Simulation summary

tetragonal AuCr2 in No. 139, at the lattice parameters of Cr2Tl / r²SCAN / calculated energy gap 0.00 eV
Cs2CuNbSe4 in Fddd, +1.5% uniaxial strain along [001] / PBE / calculated energy gap 1.72 eV
ScAsSe2Te, sheet, on the lattice of ScSbSe2Te / PBEsol / calculated energy gap 0.32 eV
W2Se3S in Cm, +1.6% biaxial strain in the (001) plane / HSE06@PBE / calculated energy gap 1.29 eV
SrSnO3 in Imma / PBE0 / calculated energy gap 4.16 eV [experiment: SrSnO3 (Pnma): band gap = 4.0 eV (approximate value)]
W3MoSe4Te4 in Pmm2, -1% uniaxial strain along [001] / PBE+D3(BJ) / calculated energy gap 0.70 eV
orthorhombic IrTiGe2 in No. 31, at the lattice parameters of TiNiGe2 / LDA / calculated energy gap 0.00 eV
orthorhombic SiO2 (silica) in No. 33, uniaxial strain ∥ [001]: +3% / PBE / calculated energy gap 5.49 eV [experiment: unstrained SiO2 (amorphous, fused silica): band gap = 9.0 eV (298 K)]
beta-SnSe in Cmcm, +1.6% biaxial strain in the (010) plane, other dimensions held / HSE06@PBE (remark: doubtful) / calculated energy gap 0.90 eV [experiment: unstrained SnSe (Pnma): band gap = 0.9 eV (indirect)]
rhombohedral Ta3LaPb3O12 in No. 160 / PW91 / calculated energy gap 3.04 eV
orthorhombic Hf2SrBaO6 in No. 65 / GW (G₀W₀@PBE) / calculated energy gap 5.19 eV
WTe2, sheet, -1.5% biaxial strain in its plane / SCAN / calculated energy gap 1.37 eV
trigonal ordered CdS0.5Te0.5 in No. 156 / r²SCAN / calculated energy gap 0.48 eV
rutile magnesium fluoride / GW (G₀W₀@LDA) / calculated energy gap 11.77 eV [experiment: band gap = 12.0 eV]
NbW2CN2 in P-6m2, -1.6% biaxial strain in the (0001) plane / PBE / calculated energy gap 0.00 eV
cubic boron arsenide in No. 216 / optB88-vdW / calculated energy gap 1.54 eV [experiment: band gap = 1.82 eV (zincblende)]